| Compound | Space group | Case | Method | Remark | Result |
|---|---|---|---|---|---|
| Ti4GaAlN2 | P-6m2 | - | MS1 | - | density of states within about 0.4 eV of the Fermi level 0.405 states/eV per atom |
| Cd4STe3 | Pmm2 | Bi substituting for Te (site 2 of 2), 1 in 12 | r2SCAN+rVV10 | doubtful | substitution energy 2.1 eV |
| LaFe3Ge2 | P63/mmc | neutral O interstitial, 36-atom cell | HSE12 | - | spin polarisation near the Fermi level -13.08 %; largest spin moment on one atom 3.116 μB |
| KNb$_{3}$O$_{9}$Rb$_{2}$ | P3m1 | - | HSE06 | - | density 5.210 g/cm³; mean distance to the nearest neighbour 2.049 Å; lattice constant a 5.738 Å; lattice constant c 7.071 Å; mean distance from K to its 12 nearest neighbours 2.871 Å; mean distance from Rb to its 12 nearest neighbours 2.881 Å |
| In$_{2}$O$_{7}$Ti$_{2}$ | C2/m | - | r2SCAN | doubtful | electron effective mass 0.88 m_e |
| GeNi$_{3}$Pd$_{2}$Si$_{3}$ | Amm2 | neutral Si-on-Pd antisite (Si$_{Pd}$), simulation box of 36 atoms | r2SCAN | - | mean outward shift of the defect site's first shell of neighbours -0.047 Å; largest shift of a host atom 0.704 Å |
| CZTS (Cu$_{2}$ZnSnS$_{4}$) | I$\bar{4}$2m | - | WC | doubtful | calculated widest gap near the Fermi level 0.246 eV |
| N$_{4}$Sc$_{4}$Zr | I4/m | - | HISS | - | calculated band gap 0.0 eV |